Computed values

Task: estimate the r²SCAN result for PbCs₆F₈ (No. 148).
Answer: average QTAIM charge of Cs 0.89 e, average QTAIM charge of Pb 1.54 e and average QTAIM charge of F -0.86 e

Task: estimate the r²SCAN result for InIr₄La₂Sb₃ (No. 115).
Answer: resistivity–mean free path product along the worst axis 28.8 ×10⁻¹⁶ Ω m²